First-principles data

Compound, Space group, Case, Functional, Remark, Result
single Mg atom on suspended single-layer GaS with one V_S in the top face, -, at the top of the penetration barrier, r²SCAN+rVV10, -, h above the central plane of the sheet 0.45 Å; q_Bader(Mg) 1.62 e; Hirshfeld spin moment of Mg 0.00 μB; total magnetic moment 0 μB; shortest Mg–S interatomic distance 2.31 Å; shortest Mg–Ga interatomic distance 2.59 Å
amorphous In-Ga-Zn-O (In:Ga:Zn = 1:3:6), -, "Zn atom (bonded to 3 O and 1 H; to 4 O without the defect; 1.74 Å from the defect) at an O vacancy holding one H (charge +1; as H on metal; the missing O was bonded to 1 Ga and 2 Zn; nearest metals Ga at 1.8 Å, Zn at 1.9 Å, Zn at 2.3 Å, Zn at 2.6 Å and Ga at 3.3 Å)", r²SCAN, such values missed their lab check; a learned potential made the glass, QCC C_Q for Zn-67 -27.2 MHz; η (EFG) 0.22
wurtzite ZnO, P63mc, "interstitial O, charge 0, C1 but nearly Cs symmetry, local vibrational mode: the highest of 4, mainly a stretch of O-O", HSE06 at r²SCAN's lattice, "its lab check passed, but had no case like this", harmonic wavenumber ν̃ 1043 cm⁻¹
clean Si(100)-p(2×2) surface with asymmetric dimers, -, "Ta atom (bonded to 5 Cl, and to Si of the surface) of intact adsorbed TaCl5, surface coverage 0.85 nm⁻²", r²SCAN ΔSCF on r²SCAN+rVV10 geometries, "its lab check passed, but had no case like this; partly dissociated, with a bond stretched by over 18%; its calibration, in a metal, may not carry over; at best metastable, as a reacted form is lower; less sure, as electrons probably drifted into a level that the hole pulls down; less sure for a transition metal in a compound", Ta 4f7/2 XPS binding energy referred to the vacuum level of the surface before adsorption and calibrated to a single measured peak 30.66 eV